Simulation summary

compound, case, theory, remark, result
clean monoclinic HfO2(-111), "ordered monolayer of the carboxylic acid C8H8O2 (R-COOH → RCOO* + H*, R = benzyl, H* on a surface anion)", BEEF-vdW on rev-vdW-DF2 geometries, this kind of calculation missed its lab check, preferred areal density based on per-molecule energy (2.29 versus 4.58) 2.29 molecules/nm²
unmodified AlN (10-10) surface, "ordered monolayer of the carboxylic acid C13H26O2 (R-COOH → RCOO* + H*, R = dodecyl, H* on a surface anion)", r2SCAN+rVV10 on rev-vdW-DF2 geometries, this kind of calculation missed its lab check, "most favourable monolayer density in terms of energy per molecule (of 2.59, 3.24 and 4.32) 3.24 molecules/nm²"
unmodified GaN (10-10) surface, "ordered monolayer of the thiol C4H10S (R-SH → RS* + H*, R = butyl, H* on a surface anion)", r2SCAN+rVV10 on rev-vdW-DF2 geometries, this kind of calculation missed its lab check, "most favourable monolayer density in terms of energy per molecule (of 2.43, 3.04 and 4.06) 3.04 molecules/nm²"
adsorbate-free Ta(110) surface, "ordered monolayer of the phosphonic acid C11H23O3P (R-PO(OH)2 → RPO3H* + ½ H2, R = undec-10-enyl)", rev-vdW-DF2, this kind of calculation missed its lab check, "most favourable monolayer density in terms of energy per molecule (of 3.72, 4.35 and 5.21) 3.72 molecules/nm²"
"Ge(111), with one H on each top Ge atom", "ordered monolayer of the alkyne C14H26 (Ge-H* + R-C≡CH → Ge-CH=CHR*, R = dodecyl)", r2SCAN+rVV10 on rev-vdW-DF2 geometries, this kind of calculation missed its lab check, preferred areal density based on per-molecule energy (3.61 versus 4.81) 4.81 molecules/nm²
adsorbate-free Nb(110) surface, "ordered monolayer of the amine C8H19N (R-NH2 → RNH2*, R = octyl)", rev-vdW-DF2, this kind of calculation missed its lab check, "most favourable monolayer density in terms of energy per molecule (of 3.72, 4.34 and 5.21) 3.72 molecules/nm²"
unmodified RuAl (110) surface, "ordered monolayer of the alkyne C12H5F17 (R-C≡CH → RCC* + ½ H2, R = 1H,1H,2H,2H-perfluorodecyl)", BEEF-vdW on rev-vdW-DF2 geometries, this kind of calculation missed its lab check; r2SCAN+rVV10's magnetism here may be an artefact, "most favourable monolayer density in terms of energy per molecule (of 2.28, 2.66 and 3.19) 2.66 molecules/nm²"
bare Co(0001), "ordered monolayer of the phosphonic acid C10H6F17O3P (R-PO(OH)2 → RPO3H* + ½ H2, R = 1H,1H,2H,2H-perfluorodecyl)", r2SCAN+rVV10 on rev-vdW-DF2 geometries, this kind of calculation missed its lab check, "most favourable monolayer density in terms of energy per molecule (of 2.72, 3.17 and 3.81) 3.81 molecules/nm²"
"bare WC(0001), ending in W", "ordered monolayer of the amine C8H19N (R-NH2 → RNH2*, R = octyl)", BEEF-vdW on rev-vdW-DF2 geometries, this kind of calculation missed its lab check, "most favourable monolayer density in terms of energy per molecule (of 3.9, 4.55 and 5.47) 4.55 molecules/nm²"
adsorbate-free Ni(111) surface, "ordered monolayer of the thiol C18H38S (R-SH → RS* + ½ H2, R = octadecyl)", BEEF-vdW on rev-vdW-DF2 geometries, this kind of calculation missed its lab check, "most favourable monolayer density in terms of energy per molecule (of 3.85, 4.81 and 5.5) 3.85 molecules/nm²"
bare TiO2(110) in the rutile structure, "ordered monolayer of the sulfonic acid C10H5F17O3S (R-SO3H → RSO3* + H*, R = 1H,1H,2H,2H-perfluorodecyl, H* on a surface anion)", BEEF-vdW on rev-vdW-DF2 geometries, this kind of calculation missed its lab check; sensitive to the slab's thickness, "most favourable monolayer density in terms of energy per molecule (of 2.09, 2.61 and 3.49) 2.09 molecules/nm²"
bare Rh(111), "ordered monolayer of the carboxylic acid C12H24O2 (R-COOH → RCOO* + ½ H2, R = undecyl)", optB88-vdW on rev-vdW-DF2 geometries, this kind of calculation missed its lab check, "most favourable monolayer density in terms of energy per molecule (of 4.02, 4.6 and 5.36) 4.02 molecules/nm²"
adsorbate-free Pt(111) surface, "ordered monolayer of the alkyne C10H18 (R-C≡CH → RCC* + ½ H2, R = octyl)", optB88-vdW on rev-vdW-DF2 geometries, this kind of calculation missed its lab check, "most favourable monolayer density in terms of energy per molecule (of 3.75, 4.28 and 5) 3.75 molecules/nm²"